First-principles data

## cubic Li₂ZnGe (F4̄3m)
revPBE results
enthalpy of formation: -0.31 eV per atom